Formula & Symmetry & System & Theory & Remark & Orientationally averaged effective hole mass (harmonic average) [m₀] \\
\hline
HfZrO4 & Pc & - & LDA & doubtful & 2.774 \\
orthorhombic TiSi2O6 & C222 & on the lattice of SnSi2O6 & PBE & - & 2.297 \\